| formula | space group | theory | remark | result |
|---|---|---|---|---|
| monoclinic AuSbO3 | C2/m, #12 | HSE06 + SOC | - | thermoelectric power of the undoped crystal along its lowest-resistivity direction at 300 K -271 uV/K; thermoelectric power of the undoped crystal along its lowest-resistivity direction at 600 K -144 uV/K; thermoelectric power of the undoped crystal along its lowest-resistivity direction at 900 K -103 uV/K; undoped Seebeck coefficient along the second-best conducting direction at 300 K -346 uV/K; undoped Seebeck coefficient along the second-best conducting direction at 600 K -200 uV/K; undoped Seebeck coefficient along the second-best conducting direction at 900 K -156 uV/K |
| monoclinic HfCu2Ba2S5 | C2/m, #12 | r2SCAN + SOC | The undoped crystal's own electrons and holes change the coefficient by 10 μV/K or more up to 10¹⁹ per cm³ at 600 K and up to 10²⁰ at 900 K, and the second set's often at heavier doping and lower temperature too. Those values, of which some even have their sign reversed, hang on the gap, and on giving electrons and holes the same relaxation time. r2SCAN usually makes a gap too narrow. HSE06 gives these bands a gap of 1.07 eV | intrinsic Seebeck coefficient along the least conductive principal axis at 300 K 229 uV/K; intrinsic Seebeck coefficient along the least conductive principal axis at 600 K 162 uV/K; intrinsic Seebeck coefficient along the least conductive principal axis at 900 K 130 uV/K |
| LaAgOTe | P4/nmm | r2SCAN + SOC | - | thermopower S (undoped, T = 900 K) 302 uV/K |
| orthorhombic Nb8SrO14 | Pbam, #55 | r2SCAN + SOC | The undoped crystal's own electrons and holes change the coefficient by 10 μV/K or more up to 10¹⁸ per cm³ at 300 K, up to 10²⁰ at 600 K and up to 10²¹ at 900 K, and the second set's often at heavier doping and lower temperature too. Those values, of which some even have their sign reversed, hang on the gap, and on giving electrons and holes the same relaxation time. r2SCAN usually makes a gap too narrow. HSE06 gives these bands a gap of 0.92 eV | thermopower S (undoped, T = 300 K) -349 uV/K; thermopower S (undoped, T = 600 K) -263 uV/K; thermopower S (undoped, T = 900 K) -216 uV/K |